Calculated properties

crystal, theory, remark, work of separation from the relaxed surface energies of the pristine crystal [J/m²], work of separation of the perfect crystal along the grain boundary planes [J/m²]
(32-51) TB in WC-type TaN, DFT (r2SCAN), not checked against measurements, 3.76, 6.73